First-principles data

amorphous SiO2 surface with an OH density of 4.1 nm⁻², trimethoxy(phenyl)silane adsorbed, cell footprint 1.45 nm² by r2SCAN+rVV10 (remark: one patch of a glass that a learned potential made; the slab has a lower form) -> shortest distance from the molecule's O to the surface's H 1.67 Å, net Bader charge of the adsorbed molecule 0.09 e
amorphous Si3N4 with 4.3 NH2 and 4.3 NH per 100 Å² of surface, Mo(CO)6 adsorbed on a full inhibitor layer of butylamine (bound by BuNH2 → C4H11N*; 1.7 per nm²), cell footprint 1.16 nm² by r2SCAN+rVV10 (remark: one patch of a glass that a learned potential made; the slab has a lower form) -> shortest distance from the molecule's O to the surface's H 2.45 Å, height of the precursor's Mo above the undisturbed layer's top heavy atom 0.8 Å, net Bader charge of the adsorbed molecule -0.05 e
amorphous Ta2O5 surface with an OH density of 4.7 nm⁻², acetylacetone (enol) adsorbed, cell footprint 1.27 nm² by r2SCAN+rVV10 (remark: one patch of a glass that a learned potential made; the slab has a lower form) -> shortest distance from the molecule's O to the surface's H 1.72 Å, net Bader charge of the adsorbed molecule 0.07 e
TiN(111), with a full layer of O in the places of the next N, and H on one O in three, acetylacetone (enol) adsorbed, 0.93 nm² cell by r2SCAN+rVV10 -> shortest distance from the molecule's O to the surface's H 1.70 Å, net Bader charge of the adsorbed molecule 0.03 e